Calculated properties

Q: What does MACE-MPA-0 (machine-learned potential) give for the W-Mo-Al compound WMo<sub>2</sub>Al<sub>8</sub> in C2/m?
A: The B<sub>0</sub> is 152 GPa.

Q: What does PET-MAD-S 1.6+D3(BJ) (machine-learned potential) give for Sc2CF2 MXene in P-3m1?
A: The B<sub>0</sub> is 73 GPa.

Task: estimate the DFT (PBEsol) result for Co2Pt3Ni in P4/mmm.
Answer: B<sub>0</sub> 254 GPa

Q: What does PET-MAD-S 1.6 (machine-learned potential) give for Zn2SnSe3S in Cm?
A: The B<sub>0</sub> is 44 GPa.

Q: What does PET-OMat-S (machine-learned potential) give for the La-Y-Pd-Cu compound LaYPdCu in F-43m?
A: The B<sub>0</sub> is 70 GPa.

Task: estimate the MACE-MPA-0 (machine-learned potential) result for Y2Ga3Al3 in R-3m.
Answer: B<sub>0</sub> 69 GPa

Q: What does PET-MAD-S 1.6+D3(BJ) (machine-learned potential) give for Po2Bi2S in R-3m?
A: The B<sub>0</sub> is 36 GPa.

Q: What does PET-OMat-S (machine-learned potential) give for ZrTiN (zirconium titanium nitride) in C2/m?
A: The B<sub>0</sub> is 147 GPa.